DFT results

ordered Na0.25Li0.75H3Si2O6 (P1); PBEsol (remark: doubtful: the cell isn't fully relaxed); hole mass (harmonic mean over directions): 8.593 m_e; shear modulus (Hill average): 27.86 GPa; Young's modulus (Hill average): 67.00 GPa; highest zone-centre vibration of the computed cell: 3459 cm⁻¹; energy of mixing from NaH3Si2O6 and LiH3Si2O6 in the Fdd2 structure: 0.451 meV/atom; Poisson's ratio (Hill average): 0.203